Calculated properties

At the rVV10 level, 1T-PdS2 (P-3m1) (on the lattice of PdSe2) shows a frequency of the lowest Γ-point optical mode (negative values denote imaginary frequencies) of 204.8 cm^-1. According to r2SCAN, CaScAg2Pb2 (P-3m1) has an atomic volume of 24.5 Å³ per atom.